{"formula": "Ti4GaCN2", "sg": "P63/mmc", "xc": "DFT-r2SCAN", "shear modulus [GPa]": 151, "Young's modulus [GPa]": 365, "Poisson ratio": 0.21, "density ρ [g/cc]": 5.50, "inverse volume compressibility [GPa]": 208, "universal anisotropy": 0.02}
{"formula": "scandium hafnium phosphide Sc3Hf5P8", "sg": "R-3m", "xc": "DFT-r2SCAN", "shear modulus [GPa]": 83.6, "Young's modulus [GPa]": 207, "Poisson ratio": 0.24, "density ρ [g/cc]": 7.31, "inverse volume compressibility [GPa]": 132, "universal anisotropy": 0.87}
{"formula": "TiCo2Al3", "sg": "P4/mmm", "xc": "DFT-r2SCAN", "shear modulus [GPa]": 103, "Young's modulus [GPa]": 250, "Poisson ratio": 0.22, "density ρ [g/cc]": 5.28, "inverse volume compressibility [GPa]": 148, "universal anisotropy": 0.66}
{"formula": "magnesium rhodium germanide Mg3Rh4Ge", "sg": "I4/mmm", "xc": "DFT-r2SCAN", "shear modulus [GPa]": 82.9, "Young's modulus [GPa]": 210, "Poisson ratio": 0.27, "density ρ [g/cc]": 8.12, "inverse volume compressibility [GPa]": 151, "universal anisotropy": 0.02}
{"formula": "MgIn2Te2Se2", "sg": "C2", "xc": "r2SCAN+rVV10", "shear modulus [GPa]": 15.0, "Young's modulus [GPa]": 38.6, "Poisson ratio": 0.29, "density ρ [g/cc]": 4.98, "inverse volume compressibility [GPa]": 29.6, "universal anisotropy": 1.3}
{"formula": "strontium ruthenium iridium germanide SrRuIrGe2", "sg": "I-4m2", "xc": "DFT-r2SCAN", "shear modulus [GPa]": 65.8, "Young's modulus [GPa]": 161, "Poisson ratio": 0.23, "density ρ [g/cc]": 9.14, "inverse volume compressibility [GPa]": 93.4, "universal anisotropy": 0.40}
{"formula": "pyrochlore Eu2Ru2O7", "xc": "DFT-r2SCAN", "shear modulus [GPa]": 85.3, "Young's modulus [GPa]": 221, "Poisson ratio": 0.30, "density ρ [g/cc]": 7.53, "inverse volume compressibility [GPa]": 181, "universal anisotropy": 0.02}
{"formula": "intermetallic Ni7Cu4Zn", "sg": "P-1", "xc": "DFT-r2SCAN", "shear modulus [GPa]": 75.7, "Young's modulus [GPa]": 200, "Poisson ratio": 0.32, "density ρ [g/cc]": 9.24, "inverse volume compressibility [GPa]": 189, "universal anisotropy": 1.5}
{"formula": "thallium manganese tin telluride Tl2MnSnTe4", "sg": "I-42m", "xc": "r2SCAN+rVV10", "shear modulus [GPa]": 14.7, "Young's modulus [GPa]": 37.4, "Poisson ratio": 0.27, "density ρ [g/cc]": 7.07, "inverse volume compressibility [GPa]": 26.6, "universal anisotropy": 0.15}
{"formula": "Sc5Ru4Rh", "sg": "P4/mmm", "xc": "DFT-r2SCAN", "shear modulus [GPa]": 60.1, "Young's modulus [GPa]": 159, "Poisson ratio": 0.32, "density ρ [g/cc]": 7.45, "inverse volume compressibility [GPa]": 152, "universal anisotropy": 0.52}
{"formula": "yttrium aluminum sulfide Y6AlS4", "sg": "Cmcm", "xc": "DFT-r2SCAN", "shear modulus [GPa]": 44.1, "Young's modulus [GPa]": 112, "Poisson ratio": 0.27, "density ρ [g/cc]": 4.48, "inverse volume compressibility [GPa]": 83.1, "universal anisotropy": 0.58}
{"formula": "IrPSe", "sg": "Pbca", "xc": "DFT-r2SCAN", "shear modulus [GPa]": 112, "Young's modulus [GPa]": 275, "Poisson ratio": 0.23, "density ρ [g/cc]": 9.90, "inverse volume compressibility [GPa]": 171, "universal anisotropy": 0.31, "measured": "IrPSe (pyrite-type derivative): density 10.3 g/cm³ (298 K, ordered, X-ray density)"}
{"formula": "Ag4SiP8", "sg": "I41/a", "xc": "DFT-r2SCAN", "shear modulus [GPa]": 40.1, "Young's modulus [GPa]": 103, "Poisson ratio": 0.29, "density ρ [g/cc]": 4.77, "inverse volume compressibility [GPa]": 79.9, "universal anisotropy": 0.44}
{"formula": "neodymium rhenium carbide Nd2ReC2", "sg": "Pnma", "xc": "DFT-r2SCAN", "shear modulus [GPa]": 62.3, "Young's modulus [GPa]": 158, "Poisson ratio": 0.27, "density ρ [g/cc]": 9.03, "inverse volume compressibility [GPa]": 113, "universal anisotropy": 0.30}
{"formula": "Sc4In2CN", "sg": "P-3m1", "xc": "DFT-r2SCAN", "shear modulus [GPa]": 68.4, "Young's modulus [GPa]": 167, "Poisson ratio": 0.22, "density ρ [g/cc]": 5.07, "inverse volume compressibility [GPa]": 98.8, "universal anisotropy": 0.11}
{"formula": "intermetallic Y4Ni3Cu", "sg": "Pmm2", "xc": "DFT-r2SCAN", "shear modulus [GPa]": 22.0, "Young's modulus [GPa]": 60.3, "Poisson ratio": 0.37, "density ρ [g/cc]": 6.06, "inverse volume compressibility [GPa]": 76.5, "universal anisotropy": 0.75}
{"formula": "LaAuIn6", "sg": "P4/mmm", "xc": "DFT-r2SCAN", "shear modulus [GPa]": 13.3, "Young's modulus [GPa]": 37.3, "Poisson ratio": 0.40, "density ρ [g/cc]": 8.12, "inverse volume compressibility [GPa]": 61.0, "universal anisotropy": 4.7}
{"formula": "Sr2LaAl9", "sg": "R-3m", "xc": "DFT-r2SCAN", "shear modulus [GPa]": 40.9, "Young's modulus [GPa]": 101, "Poisson ratio": 0.23, "density ρ [g/cc]": 3.57, "inverse volume compressibility [GPa]": 62.4, "universal anisotropy": 0.17}
{"formula": "Pd3SbAs", "sg": "C2/m", "xc": "DFT-r2SCAN", "shear modulus [GPa]": 28.4, "Young's modulus [GPa]": 78.5, "Poisson ratio": 0.38, "density ρ [g/cc]": 9.48, "inverse volume compressibility [GPa]": 107, "universal anisotropy": 3.0}
{"formula": "intermetallic ScZr9Al2", "sg": "P4/mmm", "xc": "DFT-r2SCAN", "shear modulus [GPa]": 47.3, "Young's modulus [GPa]": 122, "Poisson ratio": 0.28, "density ρ [g/cc]": 5.83, "inverse volume compressibility [GPa]": 93.6, "universal anisotropy": 0.57}
{"formula": "intermetallic La2Mg6Ga3", "sg": "P-62m", "xc": "DFT-r2SCAN", "shear modulus [GPa]": 24.4, "Young's modulus [GPa]": 62.7, "Poisson ratio": 0.28, "density ρ [g/cc]": 3.93, "inverse volume compressibility [GPa]": 48.3, "universal anisotropy": 0.12}
{"formula": "intermetallic NiIr2", "sg": "Immm", "xc": "DFT-r2SCAN", "shear modulus [GPa]": 170, "Young's modulus [GPa]": 435, "Poisson ratio": 0.28, "density ρ [g/cc]": 18.8, "inverse volume compressibility [GPa]": 330, "universal anisotropy": 0.32}
{"formula": "nickel aluminum selenide Ni5AlSe2", "sg": "I4/mmm", "xc": "r2SCAN+rVV10", "shear modulus [GPa]": 39.4, "Young's modulus [GPa]": 96.7, "Poisson ratio": 0.23, "density ρ [g/cc]": 6.90, "inverse volume compressibility [GPa]": 51.9, "universal anisotropy": 2.2}
{"formula": "LaMo2O7F", "sg": "P2/c", "xc": "DFT-r2SCAN", "shear modulus [GPa]": 24.8, "Young's modulus [GPa]": 65.7, "Poisson ratio": 0.33, "density ρ [g/cc]": 4.23, "inverse volume compressibility [GPa]": 58.4, "universal anisotropy": 3.9}